Simulation summary

According to WC, SnGe$_{2}$S$_{3}$ in No. 71 has a calculated band-gap energy of 0.00 eV.
At the WC level, GaRu in No. 221 (using the RuSi cell parameters) shows a calculated band-gap energy of 0.00 eV.
Experiment gives Si3N4 (amorphous) a band gap of 5.0 eV (298 K). According to HSE06@PBE, willemite-II Si$_{3}$N$_{4}$ has a calculated band-gap energy of 5.55 eV.
According to PBEsol, AlGa$_{2}$PAs$_{2}$ in No. 6 has a calculated band-gap energy of 1.13 eV.
At the LDA (VWN) level, BiMg$_{3}$ in No. 221 shows a calculated band-gap energy of 0.00 eV.
According to PBE, Mg3ZnSi2O8 in R-3m (+2.4% biaxial strain in the (0001) plane) has a calculated band-gap energy of 3.05 eV.
According to HSE06, a sheet of CaZnCl4 has a calculated band-gap energy of 5.86 eV.
As measured, PbO (P4/nmm) has a band gap of 1.9 eV (litharge (α, tetragonal)). At the HSE06 level, alpha-PbO in No. 129 shows a calculated band-gap energy of 2.00 eV.